A15 V3Ge (space group Pm-3n) (on the lattice of V3Si) was studied in LDA, where its net magnetization equals 0.0 Bohr magnetons per atom.